Crystal, Space group, System, Theory, Remark, Result, measured
cubic CoMnAs, No. 216, -, r2SCAN meta-GGA, -, net magnetic moment 1.00 μB/atom, -
monoclinic Nb2BiO7, No. 14, -, r2SCAN+rVV10, -, formation energy -2.40 eV/atom, -
trigonal In2FeMnO6, No. 157, -, r2SCAN+U, -, bulk modulus 176 GPa, -
monoclinic VRu2O6, No. 14, spin polarisation off, r2SCAN+U, -, density 6.35 g/cm³; states at Fermi level 0.302 per eV per atom, -
orthorhombic dihafnium silicide, No. 62, -, HSE06 hybrid DFT, -, computed band gap 0.00 eV, -
tetragonal InScBaTe4, No. 82, -, r2SCAN+rVV10, -, bulk modulus 22 GPa, -
orthorhombic Pd2CoTe2, No. 72, -, r2SCAN meta-GGA, the magnetic order is undecided, net magnetic moment 0.00 μB/atom, -
monoclinic Ag6VBa, No. 11, -, r2SCAN meta-GGA, -, density 8.19 g/cm³; energy above competing phases 67 meV/atom; cohesive energy 3.05 eV/atom; states at Fermi level 0.40 per eV per atom, -
rhombohedral AgAcPo2, No. 166, -, r2SCAN+rVV10, -, shear modulus 13 GPa; Young's modulus 35 GPa, -
orthorhombic ferric titanate, No. 36, -, r2SCAN+U, -, "gain of the lowest order found, collinear or not, over the try's own 10.6 meV per magnetic atom; gain of a non-collinear order with the crystal held 8.6 meV per magnetic atom; angle between the nearest spins that lie on no one line 101 °; gain of a non-collinear order over the lowest collinear one 10.6 meV per magnetic atom; gain of a non-coplanar order over the lowest flat or collinear one 0.0 meV per magnetic atom; lead of the lowest order, collinear or not, over parallel spins 196 meV per magnetic atom", -
Ba2Sr3(BO3)3Br, C2221, -, a fit to the RPA's screening (on r2SCAN's bands), -, inverse range of the screening 1.36 Å⁻¹, -
monoclinic Zn3Fe3As4, No. 8, -, r2SCAN+rVV10, -, density 5.96 g/cm³; energy above competing phases 129 meV/atom; cohesive energy 3.23 eV/atom; states at Fermi level 0.11 per eV per atom, -
trigonal YCaNaTe3, No. 156, -, r2SCAN meta-GGA, -, density 4.56 g/cm³; energy above competing phases 53 meV/atom; cohesive energy 4.00 eV/atom, -
monoclinic YPSe3, No. 14, -, r2SCAN+rVV10, -, net magnetic moment 0.00 μB/atom, -
rhombohedral BeB2O4, No. 148, -, r2SCAN meta-GGA, -, formation energy -2.71 eV/atom, -
trigonal germanium disulfide, No. 152, -, r2SCAN meta-GGA, -, shear modulus 17 GPa; Young's modulus 43 GPa, "GeS2 (amorphous): shear modulus 8.9 GPa, Young's modulus 20 GPa"
monoclinic Pd4S5, No. 12, -, r2SCAN+rVV10, -, net magnetic moment 0.00 μB/atom, -
monoclinic HgCu2Se2, No. 14, -, r2SCAN+rVV10, -, volume 20.8 Å³/atom, -
orthorhombic Cr3KCs2H12, No. 53, -, r2SCANh, -, volume 13.9 Å³/atom, -
monoclinic RuInSrO5, No. 15, -, r2SCAN meta-GGA, -, formation energy -1.89 eV/atom, -
orthorhombic FeNbHf2, No. 63, -, r2SCAN meta-GGA, -, density 11.48 g/cm³; energy above competing phases 152 meV/atom; cohesive energy 5.90 eV/atom; states at Fermi level 0.93 per eV per atom, -
orthorhombic AlBiO3, No. 19, -, G0W0 with spin-orbit coupling, -, computed band gap 4.44 eV, -
orthorhombic MgSrGe2, No. 62, -, r2SCAN meta-GGA, -, formation energy -0.54 eV/atom, -
triclinic TcCCl7, No. 2, -, r2SCAN+rVV10, -, density 2.81 g/cm³; energy above competing phases 59 meV/atom; cohesive energy 3.27 eV/atom; states at Fermi level 0.29 per eV per atom, -
monoclinic Mo3NiTe3, No. 11, -, r2SCAN+rVV10, -, largest atomic moment 0.70 μB; magnetisation 0.00 T; size of the spin polarisation at Fermi level 0.00 %, -
BaSiO3, P212121, -, derived from DFT (r2SCAN), -, band gap of the r2SCAN run from which G0W0 starts 5.36 eV, -
monoclinic MnFe3O10P2, No. 5, -, r2SCAN+U, -, density 4.09 g/cm³; energy above competing phases 23 meV/atom, -
triclinic Ba5CAs2, No. 1, -, r2SCAN meta-GGA, -, net magnetic moment 0.00 μB/atom, -
rhombohedral Pd2Rh, No. 166, -, r2SCAN meta-GGA, -, formation energy 0.08 eV/atom, -
cubic RhOCl, No. 216, -, r2SCAN meta-GGA, -, volume 17.2 Å³/atom, -
monoclinic ZrSi2S6, No. 15, -, r2SCAN+rVV10, -, formation energy -1.00 eV/atom, -
TiSbO2(CO3), Cmcm, -, r2SCAN+U+rVV10, -, volume 14.2 Å³/atom, -